Crystal	Space group	Case	expt.	Method	Remark	Result
Y8SbAs3Te4	R-3m	neutral H interstitial, 32-atom cell, from the pure elements	-	DFT-r2SCAN	-	E_f 0.05 eV
MnNi6Ga	P4/mmm	-	-	DFT-r2SCAN	-	DOS within ~0.4 eV of EF 0.624 states/eV per atom; spin polarization near the Fermi level -31.92 %; largest atomic spin magnetic moment 3.609 μ_B
In3N2As	Cm	neutral In vacancy (site 6 of 6), 36-atom cell, from the pure elements	-	DFT-PBEsol	-	E_f 1.48 eV
Bi2SrO6	P63/mcm	(10-11) surface, 6.6 Å thick film	bulk Bi2SrO6 (P-31m): optical gap = 2.0 eV (diffuse reflectance)	DFT-r2SCAN	-	computed Eg 1.37 eV
Hf2Ge	I4/mcm	-	a = 6.58, c = 5.37 Å (CuAl2 type)	DFT-r2SCAN	-	a-axis lattice constant 6.594 Å; lattice parameter c 5.269 Å
Zr5C2N3	I4/mmm	(110) surface, 4.6 Å thick film	-	DFT-HSE06	-	electron work function 2.27 eV
Cr2NbHf2C5	R3m	neutral niobium-on-hafnium antisite (site 1 of 2), calculated in a cell of 40 atoms	-	DFT-r2SCAN	doubtful: the cells may differ in a second way, such as a distortion that only some of them made, so their differences needn't come from the stated change	total spin magnetic moment of the cell 14.23 μ_B
BaVAsO6	P312	(11-20) surface, 10.0 Å film	-	DFT-PBEsol	-	valence band maximum below the vacuum level 7.42 eV
Ti2CoSe4	C2/m	(110) surface, 10.0 Å thick film	-	optB88-vdW	-	net spin moment 0.12 Bohr magnetons per atom
lead dioxide	Pnma	palladium substituting for lead, site fraction 1/8	-	DFT-HSE06	-	substitution energy E_sub 1.79 eV
ZrAgCsF6	P312	neutral interstitial hydrogen, 27-atom supercell, elemental reference states	-	DFT-HSE06	-	E_f 1.82 eV
Si2GeSn	Ama2	C substituting for Ge, 1 in 8	-	DFT-r2SCAN	-	a-axis lattice constant 3.959 Å; b lattice parameter 11.43 Å; lattice parameter c 8.197 Å; average nearest-neighbor distance at the 4-coordinate dopant site 2.077 Å; change in cell volume per atom -4.208 %
Ga2InP2As	P3m1	silicon substituting for arsenic (site 2 of 2), site fraction 1/6	-	DFT-r2SCAN	-	substitution energy E_sub 1.69 eV
SiTe	P-3m1	sheet, 1 layer	bulk SiTe (amorphous): optical gap = 1.24 eV (mobility edge to mobility edge transition, pump-probe reflectivity)	MS-PBEl	-	computed Eg 0.00 eV
TaAs	I41md	In substituting for Ta, 1 in 18	-	r2SCAN+rVV10	-	substitution energy E_sub 3.53 eV
ordered Na0.5Li0.5BaH3	P4/mmm	neutral sodium-on-lithium antisite, calculated in a cell of 40 atoms	-	DFT (LDA)	-	computed largest spacing between adjacent energy levels near the Fermi level 1.875 eV; computed E_gap (HOMO-LUMO) 1.875 eV